DFT results

Compound & Case & Method & Solute-to-nearest-Ir distance for the Ta solute [Å] & Bader charge on the Ta solute atom [e] & Volume of the Voronoi polyhedron around the Ta solute [Å³] \\
\hline
fcc Ir Σ3(112)[1-10] symmetrical tilt grain boundary with Ta solute & most stable site, one solute atom per 0.72 nm² & r2SCAN & 2.69 & 1.76 & 14.2 \\